Calculated properties

When an O atom (bonded to 1 In, 1 Ga and 1 Zn; 2.71 Å from the defect) at an O vacancy holding one H (charge +1; as H on metal; the missing O was bonded to 1 Ga and 2 Zn; nearest metals Zn at 2.1 Å, Ga at 2.2 Å, Zn at 2.5 Å, Zn at 3.3 Å and Ga at 3.8 Å) in InGaZnO4 (amorphous, low density, 5.53 g/cm³) is calculated with r²SCAN (remark: not checked against measurements; a learned potential made the glass; includes a lasting rearrangement of the glass; without the cell's charged background, about 0.2 eV higher per unit of positive charge; with the core hole its sign may differ), the initial-state O 1s binding-energy shift (relative to its element's mean in the defect-free film) is -0.11 eV and the initial-state O 1s binding-energy shift (relative to the same atom without the defect) is 0.15 eV.